Computed values

When hexagonal MgTe (10-10) on top of cubic CsHgF3 (100) is calculated with r2SCAN+rVV10, the work of separation is 1.78 J/m², the shortest distance across is 1.87 Å and the interface dipole is 0.89 eV.

We ran r2SCAN+rVV10 on P63/mmc Nb2AlC(0001) on P63/mmc Sr(0001) and found that its work of separation is 2.00 J/m², its shortest distance across is 3.11 Å and its contact potential is 1.97 eV.

When P63mc AlN(10-10) on P42/mnm SnO2(100) is calculated with r2SCAN+rVV10, the work of separation is 2.79 J/m², the shortest distance across is 1.82 Å and the interface dipole is -1.98 eV.

We ran r2SCAN+rVV10 on hexagonal Ti2AlC (0001) on top of monoclinic As2Te3 (100) (remark: this method failed a lab check: work of separation) and found that its work of separation is 3.32 J/m².